Calculated properties

## Nb5Ge4 in Pnma
DFT-PBEsol results
logarithmically averaged phonon energy ħω_log: 14.8 meV
clean-limit London penetration depth: 95 nm
ξ0 (clean limit): 42 nm
Fermi-surface variation of the superconducting energy gap Δ: 15 %
twice the first moment of the Eliashberg function α²F(ω): 236 meV²